DFT results

- Sc2Ti2O7 (C2/m, #12): a search for surface states (r2SCAN) (remark: may differ on a face or cut of like energy) calculated band gap narrowing due to unoccupied surface states 0.02 eV, calculated energy by which filled surface states extend into the bandgap 0.18 eV, calculated combined extension of occupied and unoccupied surface states into the gap 0.20 eV
- Ti36In18N17Se (P-3m1, #164), treated as non-magnetic: r2SCAN average volume per atom 15 A^3/atom
- Zr5Al6 (Cmmm, #65): r2SCAN formation energy from the elements -0.5 eV per atom
- orthorhombic beryllium silicon nitride (Pna2_1, #33): HSE06 calculated minimum direct energy gap 6.66 eV
- Pt2Sn (Pnma, #62): r2SCAN mass density 16.14 g/cm3, energy relative to competing phases 73 meV/atom, cohesive energy Ec 5.26 eV per atom, DOS at the Fermi level 0.27 per eV per atom
- Mg2FeNb2O8 (C2/c, #15): r2SCAN average volume per atom 11 A^3/atom
- K6MgO4 (P63mc): r2SCAN+rVV10 formation energy from the elements -1.6 eV per atom
- V5Co (Cmmm, #65), As at infinite dilution: r2SCAN solution energy of As relative to its pure element -1.46 eV, As solution enthalpy at saturation 0.65 eV, volume change per As solute atom 4.7 Å³
- SrMn2F6(1 0 1) surface (Pnma, #62): r2SCAN+U+rVV10 (remark: edges about 0.3 eV deeper on a face of like energy) ionisation energy I at the semilocal level 5.71 eV, electron affinity (semilocal DFT) 1.71 eV
- C49 titanium disilicide: r2SCAN+rVV10 elongation ratio of the Wulff shape 1.04, flatness of the equilibrium crystal shape 1.05, percentage of total facet area from the dominant form in the equilibrium morphology 24 %, ⟨γ⟩_Wulff 1.921 J/m², nanoparticle formation energy (size 5 nm) -0.364 eV per atom, Wadell sphericity of the Wulff polyhedron 0.96
- Ba2Pd5As3 (Ibam, #72): r2SCAN net magnetization 0.0 μ_B/atom
- Tl2Ag2TiS4 (P4_2/mcm, #132): HSE06 with spin-orbit coupling calculated band gap 1.9 eV
- BaHf7AsO16(1 -2 0) surface (P1, #1): r2SCAN surface energy 0.9 J/m²
- PbGe3S4 (Pm, #6): HSE06 calculated band gap 1.3 eV
- ordered CdTe0.875S0.125 (F-43m, #216): a search for surface states (r2SCAN+rVV10) calculated band gap narrowing due to unoccupied surface states 0.00 eV, calculated energy by which filled surface states extend into the bandgap 0.00 eV, calculated combined extension of occupied and unoccupied surface states into the gap 0.00 eV
- ordered Ge0.125Si0.875O2 (P3_121, #152): r2SCAN clamped-ion permittivity ε∞ computed with the r2SCAN functional 2.39
- Ga10Ge2O19 (P1, #1): r2SCAN clamped-ion permittivity ε∞ computed with the r2SCAN functional 3.28
- Ca3Rh2Sb3 (Cmcm): r2SCAN formation energy from the elements -0.9 eV per atom
- Li5TaO5 (C2/m, #12): G₀W₀@r2SCAN, before the exciton calculated QP gap Eg (G₀W₀, no e–h interaction) 6.38 eV
- YPd2Ge (Pnma, #62): r2SCAN mean E_vac for a set of vacancies 1.37 eV
- UN (uranium nitride) (R-3m, #166): r2SCAN shear modulus 92 GPa, modulus of elasticity 237 GPa; vs measured: UN (Fm-3m): Young's modulus = 265 GPa; UN (NaCl type, Fm-3m): shear modulus = 101 GPa
- CoTh3Te2 (Cmcm), (101) surface: r2SCAN surface energy 0.8 J/m²
- MoAl2 (Cmcm, #63): r2SCAN K0 157 GPa
- NaLi2CrO4 (I-42m, #121): r2SCAN+U formation energy from the elements -2.1 eV per atom
- HgGa4As4S (R3m, #160): r2SCAN+rVV10 formation energy from the elements -0.4 eV per atom
- AgAu5 (Cm), (101) surface: r2SCAN surface energy 0.9 J/m²
- Ge3AsTe6 (P2_1/m, #11): r2SCAN+D4 energy barrier for interlayer sliding 12.32 meV/Å², interlayer slip barrier (harder-to-shear interface if there are two) 12.32 meV/Å²
- CaAl2Si2-type BaMg2As2 (P-3m1, #164): r2SCAN shear modulus 37 GPa, modulus of elasticity 88 GPa
- C14 TiMn2(21-30) surface: r2SCAN surface energy 2.2 J/m²
- half-Heusler TaRhSn(1 0 0) surface: r2SCAN surface energy 2.3 J/m²
- In5As3Se3 (Cm, #8), carriers: holes: HSE06 with spin-orbit coupling where it matters, averaged at 300 K, over all directions avg. mh* at the HSE06 level 0.39 m_0
- Ga4SnSb2Te (I-4, #82): the study of doping limits (r2SCAN, against HSE06's band edges) p-type doping limit relative to the valence band maximum 0.11 eV, EC − EF at the n-type doping limit 0.366 eV